r2SCAN+rVV10 predicts that a single Ru adatom on the Cu(100) surface alloy with 25 at.% Sn in the outermost layer (remark: not checked against measurements; the search for paths was incomplete; a lower route may have been missed; a lower site may have been missed; the adatom is metastable, as it's lower once it enters or rearranges the surface; it may sink or react before it hops; the adatom is partly embedded, or the surface buckles under it; the added element's arrangement is assumed) has a hopping diffusion barrier in the easiest direction of 0.614 eV.